Relaxed structures from a DFT study of a neutral P atom on As's site in clean InAs(001)-β2(2×4)

They can include metastable forms and reference structures, such as a clean host or a free molecule. Learned potentials proposed many of the starting structures, and made any amorphous part.

A slab (As87H24In76P), relaxed in r2SCAN+rVV10 with the first 56 atoms held:
188
Lattice="17.2042 0 0 0 17.2042 0 0 0 27.5" pbc="T T F"
H 0.987 0 6
H 3.314 0 6
H 7.615 0 6
H 9.589 0 6
H 11.916 0 6
H 16.217 0 6
H 3.314 4.301 6
H 5.288 4.301 6
H 7.615 4.301 6
H 11.916 4.301 6
H 13.89 4.301 6
H 16.217 4.301 6
H 0.987 8.602 6
H 3.314 8.602 6
H 7.615 8.602 6
H 9.589 8.602 6
H 11.916 8.602 6
H 16.217 8.602 6
H 3.314 12.903 6
H 5.288 12.903 6
H 7.615 12.903 6
H 11.916 12.903 6
H 13.89 12.903 6
H 16.217 12.903 6
As 2.15 0 6.994
As 6.452 0 6.994
As 10.753 0 6.994
As 15.054 0 6.994
As 2.15 4.301 6.994
As 6.452 4.301 6.994
As 10.753 4.301 6.994
As 15.054 4.301 6.994
As 2.15 8.602 6.994
As 6.452 8.602 6.994
As 10.753 8.602 6.994
As 15.054 8.602 6.994
As 2.15 12.903 6.994
As 6.452 12.903 6.994
As 10.753 12.903 6.994
As 15.054 12.903 6.994
In 2.15 2.15 8.514
In 6.452 2.15 8.514
In 10.753 2.15 8.514
In 15.054 2.15 8.514
In 2.15 6.452 8.514
In 6.452 6.452 8.514
In 10.753 6.452 8.514
In 15.054 6.452 8.514
In 2.15 10.753 8.514
In 6.452 10.753 8.514
In 10.753 10.753 8.514
In 15.054 10.753 8.514
In 2.15 15.054 8.514
In 6.452 15.054 8.514
In 10.753 15.054 8.514
In 15.054 15.054 8.514
As 4.318 2.103 10.048
As 12.926 2.098 10.041
As 0.022 2.171 10.042
As 8.631 2.177 10.049
As 0.02 6.435 10.033
As 8.622 6.418 10.024
As 4.325 6.501 10.023
As 12.928 6.517 10.032
As 4.318 10.707 10.047
As 12.93 10.691 10.047
As 0.019 10.764 10.047
As 8.632 10.78 10.049
As 0.023 15.027 10.027
As 8.622 15.02 10.024
As 4.325 15.104 10.023
As 12.924 15.11 10.026
In 4.353 4.318 11.495
In 12.974 4.313 11.475
In 8.686 8.583 11.535
In 4.353 12.921 11.496
In 12.975 12.909 11.476
In 0.058 17.194 11.548
In 8.677 17.185 11.536
In 0.119 4.309 11.564
In 8.74 4.314 11.582
In 0.015 8.592 11.576
In 4.41 8.587 11.618
In 0.119 12.905 11.564
In 8.741 12.917 11.583
In 4.419 17.189 11.62
In 13.035 17.197 11.629
In 13.078 8.595 11.651
As 6.524 4.298 13.001
As 15.124 4.349 13.002
As 6.524 12.9 13.001
As 15.125 12.913 13.004
As 10.89 4.348 13.072
As 2.248 4.351 13.073
As 2.206 8.556 13.086
As 6.568 8.597 13.116
As 10.846 8.555 13.084
P 15.166 8.575 13.129
As 2.247 12.949 13.074
As 10.891 12.947 13.073
As 2.221 17.157 13.089
As 6.568 17.2 13.122
As 10.829 17.156 13.089
As 15.169 17.176 13.152
In 2.281 2.168 14.511
In 10.798 2.167 14.51
In 15.139 2.222 14.545
In 2.28 10.766 14.515
In 10.801 10.764 14.513
In 15.141 10.753 14.505
In 6.538 2.193 14.577
In 6.539 6.403 14.572
In 15.142 6.446 14.604
In 6.539 10.792 14.574
In 6.539 15.003 14.574
In 15.141 14.978 14.646
In 2.152 6.436 14.692
In 10.929 6.435 14.69
In 2.151 15.033 14.692
In 10.929 15.032 14.691
As 0.139 2.22 15.982
As 12.939 2.198 15.985
As 0.126 10.809 15.969
As 12.953 10.787 15.971
As 4.39 2.22 16.081
As 8.689 2.231 16.079
As 4.386 6.375 16.093
As 8.696 6.365 16.09
As 4.391 10.82 16.081
As 8.689 10.831 16.078
As 4.385 14.975 16.094
As 8.696 14.965 16.091
As -0.001 6.425 16.269
As 13.082 6.427 16.269
As 0.009 15.016 16.287
As 13.071 15.018 16.289
In 8.728 -0.001 17.448
In 4.355 -0.001 17.463
In 4.356 8.601 17.466
In 8.728 8.602 17.45
In 13.29 0.148 17.575
In 17 0.156 17.561
In 13.286 8.746 17.576
In 17.005 8.755 17.563
In 13.186 4.162 17.726
In 17.098 4.17 17.736
In 4.451 4.295 17.734
In 8.635 4.296 17.741
In 13.189 12.747 17.726
In 17.096 12.755 17.736
In 4.451 12.895 17.734
In 8.634 12.895 17.742
As 2.11 0.01 18.902
As 6.545 0 18.869
As 10.966 0.01 18.898
As 2.113 8.612 18.907
As 6.546 8.602 18.872
As 10.964 8.613 18.903
As 15.149 0.893 19.306
As 2.234 4.289 19.256
As 10.854 4.29 19.259
As 15.149 9.482 19.306
As 2.233 12.884 19.255
As 10.854 12.883 19.257
As 15.14 3.389 19.359
As 6.542 4.289 19.412
As 15.14 11.977 19.363
As 6.541 12.889 19.411
In 2.897 1.993 20.401
In 10.187 1.992 20.401
In 2.888 6.6 20.376
In 10.193 6.602 20.374
In 2.899 10.594 20.406
In 10.184 10.593 20.408
In 2.885 15.201 20.369
In 10.198 15.201 20.367
In 6.543 1.881 20.705
In 6.542 6.702 20.691
In 6.543 10.483 20.708
In 6.543 15.304 20.688
As 4.459 1.222 22.309
As 8.627 1.222 22.311
As 4.454 7.346 22.295
As 8.63 7.343 22.297
As 4.461 9.828 22.316
As 8.624 9.825 22.317
As 4.452 15.944 22.288
As 8.634 15.943 22.29

A slab (As87H24In76P), relaxed in r2SCAN+rVV10 with the first 56 atoms held:
188
Lattice="17.2042 0 0 0 17.2042 0 0 0 27.5" pbc="T T F"
H 0.987 0 6
H 3.314 0 6
H 7.615 0 6
H 9.589 0 6
H 11.916 0 6
H 16.217 0 6
H 3.314 4.301 6
H 5.288 4.301 6
H 7.615 4.301 6
H 11.916 4.301 6
H 13.89 4.301 6
H 16.217 4.301 6
H 0.987 8.602 6
H 3.314 8.602 6
H 7.615 8.602 6
H 9.589 8.602 6
H 11.916 8.602 6
H 16.217 8.602 6
H 3.314 12.903 6
H 5.288 12.903 6
H 7.615 12.903 6
H 11.916 12.903 6
H 13.89 12.903 6
H 16.217 12.903 6
As 2.15 0 6.994
As 6.452 0 6.994
As 10.753 0 6.994
As 15.054 0 6.994
As 2.15 4.301 6.994
As 6.452 4.301 6.994
As 10.753 4.301 6.994
As 15.054 4.301 6.994
As 2.15 8.602 6.994
As 6.452 8.602 6.994
As 10.753 8.602 6.994
As 15.054 8.602 6.994
As 2.15 12.903 6.994
As 6.452 12.903 6.994
As 10.753 12.903 6.994
As 15.054 12.903 6.994
In 2.15 2.15 8.514
In 6.452 2.15 8.514
In 10.753 2.15 8.514
In 15.054 2.15 8.514
In 2.15 6.452 8.514
In 6.452 6.452 8.514
In 10.753 6.452 8.514
In 15.054 6.452 8.514
In 2.15 10.753 8.514
In 6.452 10.753 8.514
In 10.753 10.753 8.514
In 15.054 10.753 8.514
In 2.15 15.054 8.514
In 6.452 15.054 8.514
In 10.753 15.054 8.514
In 15.054 15.054 8.514
As 4.317 2.102 10.047
As 12.931 2.11 10.049
As 0.018 2.18 10.047
As 8.632 2.175 10.049
As 0.019 6.417 10.033
As 8.622 6.42 10.023
As 4.324 6.504 10.023
As 12.929 6.495 10.034
As 4.318 10.705 10.047
As 12.926 10.699 10.041
As 0.022 10.773 10.041
As 8.631 10.779 10.049
As 0.023 15.029 10.027
As 8.622 15.021 10.024
As 4.325 15.105 10.023
As 12.924 15.111 10.026
In 4.343 4.318 11.493
In 13.025 4.31 11.515
In 0.057 8.589 11.543
In 8.677 8.584 11.536
In 4.354 12.92 11.494
In 12.972 12.912 11.479
In 0.056 17.197 11.544
In 8.678 17.184 11.537
In 0.067 4.306 11.596
In 8.749 4.314 11.579
In 4.418 8.588 11.62
In 13.036 8.592 11.623
In 0.12 12.908 11.567
In 8.739 12.917 11.582
In 4.417 17.189 11.621
In 13.036 17.202 11.624
As 6.523 4.298 12.993
P 15.127 4.328 13.004
As 6.523 12.9 13.001
As 15.124 12.933 13.005
As 2.229 4.348 13.067
As 10.904 4.346 13.069
As 2.219 8.554 13.088
As 6.568 8.597 13.121
As 10.83 8.552 13.087
As 15.169 8.557 13.147
As 10.888 12.949 13.073
As 2.249 12.951 13.074
As 2.219 17.159 13.089
As 6.568 17.2 13.122
As 10.831 17.158 13.088
As 15.168 17.193 13.149
In 2.278 2.17 14.512
In 10.799 2.168 14.513
In 15.139 2.258 14.51
In 2.28 10.767 14.511
In 10.798 10.765 14.51
In 15.139 10.803 14.545
In 6.537 2.195 14.573
In 15.141 6.337 14.607
In 6.539 6.398 14.57
In 6.538 10.794 14.576
In 6.539 15.003 14.573
In 15.141 14.998 14.646
In 2.152 6.428 14.69
In 10.928 6.428 14.69
In 2.15 15.036 14.692
In 10.93 15.034 14.691
As 0.127 2.229 15.971
As 12.95 2.208 15.973
As 0.138 10.819 15.983
As 12.939 10.798 15.985
As 4.389 2.22 16.079
As 8.688 2.231 16.077
As 4.385 6.372 16.091
As 8.695 6.362 16.09
As 4.389 10.82 16.081
As 8.689 10.831 16.078
As 4.384 14.976 16.093
As 8.696 14.966 16.091
As -0.001 6.404 16.269
As 13.08 6.406 16.27
As 0.009 15.018 16.288
As 13.071 15.02 16.289
In 8.727 0 17.447
In 8.727 8.6 17.447
In 4.354 0 17.462
In 4.354 8.599 17.463
In 16.997 8.747 17.548
In 13.293 0.154 17.564
In 16.996 0.162 17.551
In 13.292 8.738 17.562
In 13.179 4.154 17.738
In 17.105 4.161 17.748
In 4.451 4.293 17.733
In 8.633 4.294 17.741
In 13.183 12.753 17.738
In 17.101 12.761 17.748
In 4.45 12.895 17.733
In 8.634 12.896 17.741
As 2.107 0.014 18.898
As 6.545 0.001 18.868
As 10.968 0.015 18.894
As 2.107 8.606 18.899
As 6.545 8.6 18.868
As 10.969 8.606 18.894
As 15.148 0.888 19.303
As 2.238 4.284 19.26
As 10.849 4.285 19.263
As 15.148 9.476 19.298
As 2.236 12.887 19.258
As 10.85 12.886 19.261
As 15.14 3.382 19.365
As 6.541 4.287 19.412
As 15.14 11.972 19.364
As 6.54 12.889 19.41
In 2.899 1.989 20.404
In 10.184 1.989 20.404
In 2.887 6.6 20.373
In 10.193 6.602 20.371
In 2.894 10.589 20.399
In 10.188 10.587 20.399
In 2.884 15.206 20.367
In 10.198 15.206 20.366
In 6.542 1.881 20.706
In 6.541 6.701 20.689
In 6.542 10.482 20.703
In 6.542 15.303 20.686
As 4.46 1.221 22.312
As 8.624 1.221 22.314
As 4.453 7.346 22.292
As 8.63 7.343 22.293
As 4.458 9.827 22.309
As 8.626 9.825 22.309
As 4.452 15.943 22.288
As 8.633 15.943 22.289
